diamond-cubic Ge, P_Ge–O_i center, at the measured lattice, charge +1, atom: P with 1 O at 1.57 Å and 3 Ge at 2.38 to 2.39 Å, part of the defect
functional: r²SCAN ΔSCF
remark: such values missed their lab check, which had only other elements; one k-point can split like atoms by about 0.3 eV
P 2p BE shift referenced to the phosphorus-on-germanium defect with charge +1: 1.03 eV
initial-state term of ΔE_B(P 2p) (reference: P on the Ge site, defect charge +1): 0.70 eV
final-state contribution to the P 2p core-level shift relative to P on the Ge site in charge state +1: 0.33 eV

fragmentation Ta(NH3)Cl5(a) → TaCl5(a) + NH3(a) on (10-11)-oriented ε-TaN with nitrogen termination
functional: RPBE//rev-vdW-DF2
remark: the barrier may be far too high, as the path may not begin at the reactant's lowest pose; only an estimate, as no saddle converged
forward activation barrier from the adsorbed reactant: 0.71 eV

rhombohedral TiZrPb2O6 [R3m, rhombohedral], Ge_Zr defect
functional: r2SCAN
remark: this charge state isn't settled
nearest-neighbour distance d_NN of Ge (neighbour: O), charge +2: 1.78 angstrom
Ge off-site displacement, q = +2: 0.42 angstrom
nearest-neighbour distance d_NN of Ge (neighbour: O), charge +1: 1.84 angstrom
Ge off-site displacement, q = +1: 0.18 angstrom
nearest-neighbour distance d_NN of Ge (neighbour: O), charge 0: 1.86 angstrom
Ge off-site displacement, q = 0: 0.17 angstrom

third transition state in the aqueous cleavage of the Si-Si bond of SiF2-Si on an edge of a ten-atom cage cut from silicon and capped with H, as on a (100) face (a cluster model of silicon) by OH⁻, 3 further explicit waters, etchant at 1 mol/L, associative path; at this point: H transfer
functional: ωB97M-V/SMD//B3LYP-D4
charge of the central Si in Knizia's intrinsic atomic orbital scheme: 1.65 e
IAO-derived partial atomic charge on the Si being displaced: -0.24 e